At the r2SCAN+rVV10 level, an unsupported 5-cation-layer HfO₂ (101) slab cleaved from the tetragonal P42/nmc phase (reference cell for hkl: 3.6 × 3.6 × 5.2 Å, adsorbate loading per face: 5 H₂O per 45 Å²) (remark: this method missed its lab check; it may have no barrier to the lower form; only metastable) shows a surface energy per unit area (mean of both faces, relative to the crystal and free H2O at 0 K) of -0.57 J m⁻² and a mean H₂O uptake energy per molecule, relative to the adsorbate-free film (negative if downhill) of -1.186 eV.